Computed values

Formula, System, Method, Remark, "ΔEa,app (covered − clean), with gas-phase reference states [eV]"
H loss from adsorbed HCOOH to give COOH* and H* on Mo(321) after preadsorption of 2.4 C5H5 per nm², periodic surface cell of 1.67 square nanometres, RPBE//rev-vdW-DF2, "the layer has a lower arrangement that the search missed; the barrier may be far too high, as the path may not begin at the reactant's lowest pose; the clean surface's cell may differ in width", 0.77
the reaction Ru(C2H5)Cp(CO)2* → Ru(CH3CH)Cp(CO)2* + H* on Ru(10-15) precovered with 8.9 O per nm², 1.69 nm² cell, RPBE//rev-vdW-DF2, "the layer has a lower arrangement that the search missed; the layer rearranges into a higher form than its reference, and a lower one may exist; the search may have missed a lower arrangement of the layer; it binds differently on the clean surface", 1.40
HCOOH* decomposition into HCO* and OH* on the Rh(111) surface carrying 1.9 acac groups per nm², "1.57 nm² cell, acac: acetylacetonate", rev-vdW-DF2, this method missed its lab check on clean surfaces' barriers; the clean surface's value is doubtful; the clean surface's cell may differ in width, -0.21
the reaction IrCp(CO)2* → IrCp(CO)* + CO* on Ir(111) precovered with 3.7 NH per nm², 1.61 nm² cell, RPBE//rev-vdW-DF2, the layer has a lower arrangement that the search missed; the search may have missed a lower arrangement of the layer; it binds differently on the clean surface, 1.27